Simulation summary

DFT-PBEsol run on Cl4F2Rb2V (space group C2/m), S atom occupying a Cl lattice site (site 1 of 2), 1 in 16 finished: net magnetic moment of the simulation cell (spin only) = 3 μ_B, maximum site-projected spin moment = 0.762 μ_B
r2SCANh run on CaWO4 (space group C2/c), V substituting for W, 1 in 4 finished: computed widest gap in the density of states around EF = 3.953 eV, computed gap between the highest occupied and lowest unoccupied levels = 0.000 eV, net magnetic moment of the simulation cell (spin only) = 1 μ_B, maximum site-projected spin moment = 0.246 μ_B
TPSSh run on AsCl6LiNaRb (space group R3) (remark: doubtful: it includes the strain energy of another functional's geometry) finished: enthalpy of mixing ΔH_mix from the R-3 end members RbLi2AsCl6 and RbNa2AsCl6 = 5.693 meV atom⁻¹
PET-OMat-S (machine-learned potential) run on Nb5VCr2 (space group C2) finished: formation energy from the elements = 0.09 eV per atom
mTASK run on InSbSe (space group Cm), sheet, 1 layer (remark: doubtful: the run may have ended in a false, metastable or unconverged electronic or spin state) finished: conduction band minimum below the vacuum level = 2.94 eV
PET-OMat-S (machine-learned potential) run on H6RhY (space group R-3m), Sr atom occupying an Y lattice site, 1 in 8 finished: substitution energy = 0.58 eV
DSH run on Ba2CoO7Si2 (space group P-421m) finished: computed widest gap in the density of states around EF = 6.931 eV, computed gap between the highest occupied and lowest unoccupied levels = 6.931 eV, maximum site-projected spin moment = 2.748 μ_B
r2SCAN+rVV10 run on CaFe2Si2 (space group I4/mmm), neutral vacancy on the Si sublattice, 25-atom cell finished: density of states N(E) averaged over approximately EF ± 0.4 eV = 0.527 states/eV per atom, spin polarization around the Fermi energy = 0.80 %, net magnetic moment of the simulation cell (spin only) = 22.46 μ_B, maximum site-projected spin moment = 2.620 μ_B